Computed values

GaAl2As3 (Imm2, #44), at 4 GPa; PET-OMat-S (machine-learned potential); cell volume per atom: 22.4 Å³ per atom
PtZn2Ga (P4/mmm, #123); PBEsol; cell volume per atom: 14.6 Å³ per atom
YTi2Al6 (P6/mmm, #191); MS-B86bl; cell volume per atom: 17.8 Å³ per atom
Li2Tl2STe2Se (C2, #5); MACE-MPA-0+D3(BJ) (machine-learned potential); cell volume per atom: 28.3 Å³ per atom
Ti2SSe3 (Pm), -1.5% uniaxial strain along [100]; BEEF-vdW; cell volume per atom: 22.8 Å³ per atom
Ba2Sb (I4/mmm, #139); r²SCAN; cell volume per atom: 43.7 Å³ per atom
CoCu2In2 (P3m1, #156), at 16 GPa; MACE-MPA-0 (machine-learned potential); cell volume per atom: 14.9 Å³ per atom
LaScTe (P4/nmm, #129); SOGGA; cell volume per atom: 26.6 Å³ per atom
Sn3P4 (P-43m, #215); r²SCAN; cell volume per atom: 25.2 Å³ per atom
Ti2RuAl3 (P3m1); PET-OMAD-S (machine-learned potential); cell volume per atom: 15.5 Å³ per atom
Mg4Pd2SnGe (P-6m2, #187); OFR2; cell volume per atom: 18.5 Å³ per atom
SrZnNBr (R-3m, #166); LDA; cell volume per atom: 17.7 Å³ per atom
CGe3 (P-4m2, #115); PET-OMat-S (machine-learned potential); cell volume per atom: 17.4 Å³ per atom
In6As5N (P31m, #157), under biaxial strain of -0.5% in the (10-10) plane; PBEsol; cell volume per atom: 25.4 Å³ per atom
CoAgTe4 (P2/m), at 1 GPa; HISS; cell volume per atom: 25.1 Å³ per atom
Ge3Si2C (P3m1, #156); SG4; cell volume per atom: 17.9 Å³ per atom